{"formula": "Ca₄Cu₃Sb₈", "sg": "P-4m2", "xc": "r²SCAN+rVV10", "ρλ product along the least favorable axis [×10⁻¹⁶ Ω m²]": 74.5}
{"formula": "Bi₂MnO₈Ru", "sg": "Cmmm", "xc": "r²SCAN+U", "ρλ product along the least favorable axis [×10⁻¹⁶ Ω m²]": 87.7}
{"formula": "NiO₈RbTc₂", "sg": "C2/m", "xc": "r²SCAN+U", "principal EFG component V_zz at the Rb site [×10²¹ V/m²]": -5.67, "rubidium electric field gradient (EFG) asymmetry parameter": 0.01, "magnitude of C_Q(Rb) [MHz]": 18.3, "highest Rb NQR frequency [MHz]": 9.16, "principal EFG component V_zz at the Ni site [×10²¹ V/m²]": -1.26, "nickel electric field gradient (EFG) asymmetry parameter": 0.39}
{"formula": "MgCoPd6", "sg": "P4/mmm", "xc": "DFT-r2SCAN", "nearest-neighbour bond length d(Co–Pd) [Å]": 2.72, "shortest Pd–Pd bond length [Å]": 2.72, "nearest-neighbour bond length d(Mg–Pd) [Å]": 2.73}
{"formula": "Ca₄Mg₅Y", "sg": "P4/mmm", "xc": "DFT-r2SCAN", "incompressibility [GPa]": 29}
{"formula": "Fe₃Li₂O₈Sb", "sg": "P6₃mc", "xc": "r²SCAN+U", "electron density-of-states effective mass [m_0]": 8.9, "conduction-band effective DOS at 300 K [cm⁻³]": 6.6e+20, "E(next same-spin CB) − E(lowest CB) [eV]": 0.00, "hole effective mass [m_0]": 2.3, "density of states effective mass of holes [m_0]": 6.5, "hole effective density of states (Nv) at 300 K [cm⁻³]": 4.1e+20}
{"formula": "CS₂V₆", "sg": "C2/m", "xc": "DFT-r2SCAN", "real relative permittivity (n² − k²) at 633 nm": -1.8, "imaginary part of the dielectric function at 633 nm": 28}
{"formula": "Ca₃In₃PtSi₂", "sg": "P-62m", "xc": "DFT-r2SCAN", "absorption cross section per unit volume of a small sphere in water from 400 to 700 nm [μm²/μm³]": 15, "absorption cross section per unit volume of a small sphere in water from 700 to 1350 nm [μm²/μm³]": 3.6}
{"formula": "C₈H₉BrN₂O₄", "sg": "P-1", "xc": "r²SCAN+rVV10", "VB1–VB2 splitting [eV]": 0.21}
{"formula": "Ba₂O₆SbSr", "sg": "R-3", "case": "121Sb Mössbauer effect", "xc": "DFT-r2SCAN", "isomer shift at Sb nuclei (InSb standard) [mm/s]": 8.33, "Mössbauer quadrupole coupling of antimony [mm/s]": -0.09, "principal EFG component V_zz at the Sb site [×10²¹ V/m²]": 0.22, "antimony electric field gradient (EFG) asymmetry parameter": 0.00}
{"formula": "Ba₂Cu₂Nd₂O₁₁Ti₂", "sg": "P4/mmm", "xc": "r²SCAN+U", "magnitude of C_Q(Cu) [MHz]": 58.2, "highest Cu NQR frequency [MHz]": 29.1, "principal EFG component V_zz at the Ti site [×10²¹ V/m²]": -4.19, "titanium electric field gradient (EFG) asymmetry parameter": 0.00, "magnitude of C_Q(Ti) [MHz]": 25.0, "highest Ti NQR frequency [MHz]": 5.37}
{"formula": "C₁₁H₁₈F₃NO₃", "sg": "P2₁/m", "xc": "r²SCAN+rVV10", "principal EFG component V_zz at the N site [×10²¹ V/m²]": 2.58, "nitrogen electric field gradient (EFG) asymmetry parameter": 0.84, "magnitude of C_Q(N) [MHz]": 1.27, "highest N NQR frequency [MHz]": 1.22}
{"formula": "Pt₂Zn₂Zr", "sg": "P2₁/m", "xc": "DFT-r2SCAN", "remark": "metallic, and in good metals electrons carry most of the heat", "bulk-to-shear modulus ratio": 3.77, "speed of sound (longitudinal) [km/s]": 4.23, "v_t [km/s]": 1.87, "average sound velocity [km/s]": 2.11, "characteristic Debye temperature Θ [K]": 251, "minimum lattice thermal conductivity κ_min [W/mK]": 0.70}
{"formula": "MnCoCuZn", "sg": "F-43m", "xc": "DFT-r2SCAN", "colour parameter L*": 80, "color coordinate a*": -6, "CIELAB yellow-blue coordinate b*": 15, "CIE 1976 a,b chroma": 16}
{"formula": "Au2GaGe", "sg": "R3m", "xc": "DFT-r2SCAN", "free-carrier plasma frequency [eV]": 7.52, "RMS Fermi velocity [×10⁵ m/s]": 10.4, "ρλ [×10⁻¹⁶ Ω m²]": 9.42, "ω_p,min [eV]": 7.21, "maximum Drude plasma frequency [eV]": 7.67, "ρλ product along the best axis [×10⁻¹⁶ Ω m²]": 9.19}
{"formula": "BiLa₆S₄", "sg": "Cmcm", "xc": "r²SCAN+rVV10", "density of states at the Fermi level with spin-orbit coupling [per eV per atom]": 0.67}